First-principles data

GGA-PBEsol predicts that the Σ21 (4-21)[11-2] symmetric tilt grain boundary in CsCl-type NiAl (remark: not checked against measurements; the cut leaves faces that lie above the crystal's plain ones) has a work of separation into two free surfaces of 3.66 J m⁻².
r²SCAN predicts that the C54 TiSi$_2$(001)/TiSi$_2$(001) interface with 3.4 N atoms/nm² (bottom → top, 0° between close-packed rows, axes a < b < c) (remark: this method missed its lab check; an idealized interface) has a work of separation along the weakest cleavage plane of 2.86 J m⁻².
r²SCAN gives the [1$\bar{1}$0](111) symmetric tilt grain boundary in C11b-type WSi$_2$ (remark: not checked against measurements; the cut leaves faces that lie above the crystal's plain ones) a work of separation into two free surfaces of 3.34 J m⁻².
r²SCAN predicts that Sigma-3 (77$\bar{5}$)/($\bar{1}$ $\bar{1}$ 11)[1$\bar{1}$0] asymmetric tilt grain boundary in face-centered cubic Cu (remark: not checked against measurements; may depend on the cell's size) has a work of separation into two free surfaces of 2.84 J m⁻².
r²SCAN predicts that Sigma-3 (331)/(5 5 11)[1$\bar{1}$0] asymmetric tilt grain boundary in face-centered cubic Al (remark: not checked against measurements) has a work of separation into two free surfaces of 1.93 J m⁻².
RPBE gives the (31-42) twin boundary in hcp Hf (remark: not checked against measurements; may depend on the cell's size; the boundary is a wide layer) a work of separation into two free surfaces of 2.70 J m⁻².
RPBE predicts that the hcp Ru(0001) / 3.5 F atoms per nm² / hcp Ru(0001) junction (listed from the bottom up, close-packed rows parallel) (remark: the same calculation in r2SCAN missed its lab check; an idealized interface; the parted faces rebuild) has a work of separation along the weakest cleavage plane of 2.82 J m⁻².
r²SCAN predicts that the Σ77 (8-23)[11-2] symmetric tilt grain boundary in CsCl-type RuAl (remark: not checked against measurements) has a work of separation into two free surfaces of 3.65 J m⁻².
r²SCAN gives the Σ51 (772)[1-10] symmetric tilt grain boundary in bcc Nb (remark: not checked against measurements; may depend on the cell's size) a work of separation into two free surfaces of 3.76 J m⁻².
RPBE gives the (21$\bar{3}$3) twin boundary in A3 Zr (remark: not checked against measurements; may depend on the cell's size) a work of separation into two free surfaces of 2.59 J m⁻².
GGA-PBEsol predicts that the Σ13 (320)[001] symmetric tilt grain boundary in bcc Fe (remark: not checked against measurements; may depend on the cell's size) has a work of separation into two free surfaces of 4.42 J m⁻².
GGA-PBEsol gives the fcc Rh(111) / 12.4 B atoms per nm² / fcc Rh(111) junction (listed from the bottom up, close-packed rows parallel, the two leads twinned) (remark: the same calculation in r2SCAN missed its lab check; an idealized interface) a work of separation along the weakest cleavage plane of 4.45 J m⁻².
r²SCAN gives the Σ89 (994)[1-10] symmetric tilt grain boundary in bcc W (remark: not checked against measurements) a work of separation into two free surfaces of 4.75 J m⁻².
GGA-PBEsol gives the ($\bar{1}$13) twin grain boundary in monoclinic HfO$_2$ (remark: not checked against measurements; may depend on the cell's size) a work of separation into two free surfaces of 1.90 J m⁻².
RPBE gives the Σ3 (11-1)/(-1-15)[1-10] asymmetric tilt grain boundary in fcc Ir (remark: not checked against measurements) a work of separation into two free surfaces of 3.37 J m⁻².
RPBE predicts that the Σ9 (7 7 10)/(-1 -1 14)[1-10] asymmetric tilt grain boundary in bcc Mo (remark: not checked against measurements) has a work of separation into two free surfaces of 3.81 J m⁻².